Calculated properties

crystal, symmetry, case, functional, remark, result
monoclinic Sr2Sc2O5, "C2/m, monoclinic", -, BLYP, doubtful: it includes the strain energy of another functional's geometry, formation energy from the elements -3.43 eV per atom
tetragonal Cs2CuMnCl6, "I4/mmm, tetragonal", "(1 0 0) face, 10.8 Å slab", r2SCAN+rVV10, -, E_vac − E_CBM 5.75 eV
RuNi4Ga5, P4/mmm, "(110) surface, 4.2 Å film", r²SCAN, -, WF 4.84 eV
BaIn2O4, I41/amd, "N substituting for O, 1 in 16", r²SCAN, -, "a-axis lattice constant 6.847 Å; lattice parameter c 9.686 Å; ⟨dNN⟩ (dopant site, 4-fold coordination) 2.302 Å; lattice volume change on a per-atom basis 0.538 %"
monoclinic Sr2MoWO6, "C2/m, monoclinic", -, PET-OMat-S (machine-learned potential), -, volume per atom 13.6 A^3/atom
orthorhombic Sr2Ag3Zn, "Fmmm, orthorhombic", "Ga-on-Zn substitution (Ga_Zn), site fraction 1/6", r²SCAN, -, energy of substitution -0.23 eV
trigonal Mg2CdZn3S6, "P31m, trigonal", -, GGA-PBEsol, -, incompressibility 67 GPa
WNi2, P6/mmm, -, r²SCAN, -, formation energy from the elements 0.00 eV per atom
triclinic Mn6Al11Tl, "P-1, triclinic", distant dopant pair, DFT-LDA, not the ground state; doubtful: it includes the strain energy of another functional's geometry, pair binding energy (negative = bound) -0.082 eV
orthorhombic Sr4TiCoO8, "Cmmm, orthorhombic", "As-on-O substitution (As_O) (next to 1 Co), site fraction 1/16", r²SCAN, -, net μ_spin per cell 5 Bohr magnetons; maximum site-projected spin moment 2.895 Bohr magnetons
rhombohedral Ti2SnN, "R3m, rhombohedral", "(11-20) face, 9.2 Å slab", r²SCAN, -, surface energy per unit area 1.51 J/m²
trigonal Ta2MoCo8Ni, "P3m1, trigonal", "neutral Mo antisite on the Ta site (Mo_Ta) (next to 10 Co, 3 Ni and 3 Ta), 36-atom simulation cell", GGA-PBEsol, -, mean radial displacement of the defect's first coordination shell (positive outward) -0.014 Å; maximum displacement of a host atom from its unrelaxed position 0.042 Å
CdZn5SeTe5, P3m1, "neutral F interstitial, 36-atom cell", DFT-LDA, -, theoretical maximum gap around the Fermi energy 1.059 eV; theoretical energy separation between the highest filled and lowest empty states 0.000 eV
monoclinic Hf2STe3, "C2/m, monoclinic", "free-standing 2D crystal, layer count 3", DFT-LDA, -, WF 5.04 eV
tetragonal MgTiPt6, "P4/mmm, tetragonal", "W-on-Ti substitution (W_Ti), site fraction 1/4", r²SCAN, -, "a-axis lattice constant 3.930 Å; lattice parameter c 7.827 Å; ⟨dNN⟩ (dopant site, 12-fold coordination) 2.742 Å; lattice volume change on a per-atom basis 0.327 %"
GdNbO4, C2/c, -, DFT-LDA, -, conduction-band effective mass 3.55 m0